Calculated properties

Crystal; Symmetry; Case; expt.; Method; Result
Bi₂ZrSnS₆; #11; -; -; r²SCAN+rVV10; volume per atom 25.4 Å^3/atom
NiAuO₂(NO₃); #14; -; -; r²SCAN+rVV10; heat of formation -0.39 eV/atom
Ni₃MnFeGaO₈; #160; -; -; r²SCAN+U; volume per atom 10.1 Å^3/atom
Cd₇CoCr₂₂S₄₀; #8; -; -; r2SCAN; magnetic moment 0.93 μB/atom
Ni₃MoO₆; #146; -; -; r2SCAN; calculated band-gap energy 1.29 eV
Nb2PdSn2; I4/mmm; -; -; r2SCAN; volume per atom 18.9 Å^3/atom
Ta₂MoN; #38; -; -; r2SCAN; calculated band-gap energy 0.00 eV
ScIn4N5; Cmc21; -; -; r2SCAN; heat of formation -0.45 eV/atom
Co4Pd6Pt4Be; I4/mmm; -; -; PBEsol; volume per atom 13.2 Å^3/atom
Nb₃Mo₂C; #129; without spin polarization; -; r2SCAN; heat of formation -0.29 eV/atom
monoclinic lead chromate; -; -; density 6 g/cm³ (crocoite), cohesive energy 2519.2 kJ/mol (standard enthalpy of atomisation at 298 K); r²SCAN+rVV10; "density 6.25 g/cm^3; energy above the lowest-energy combination of other phases -97 meV/atom; cohesive energy per atom 4.84 eV/atom"
Ba₂Mn₂Ni₄BeSiAs₄; #139; -; -; r2SCAN; heat of formation -0.75 eV/atom